Simulation summary

AM05 predicts that YIn₃N₄ in Pmmm, orthorhombic (remark: doubtful) has a density of states within about 0.2 eV of the Fermi level of 0.014 states/eV per atom.
rSCAN gives a 2D sheet of indium monoselenide (InSe) (biaxial strain ε∥ = +4.8%) (remark: doubtful) a hole mass (harmonic mean over directions) of 1.839 m_e.